Crystal; Symmetry; Case; Functional; Remark; Relaxation energy (charge +1, from the geometry of charge 0) [eV]; Huang Rhys factor (charge +1, from the geometry of charge 0); Effective phonon energy (charge +1, along the +1/0 configuration coordinate) [meV]; Relaxation energy (charge 0, from the geometry of charge +1) [eV]; Huang Rhys factor (charge 0, from the geometry of charge +1); Effective phonon energy (charge 0, along the +1/0 configuration coordinate) [meV]
4H-SiC; P6₃mc; B–vacancy defect pair (BC–VC), C(k) and C(k) sites, total magnetization 0 μ_B (q = +1) and 1 μ_B (q = 0); r2SCAN; such values missed their lab check; 0.58; 13; 39; 0.54; 13; 38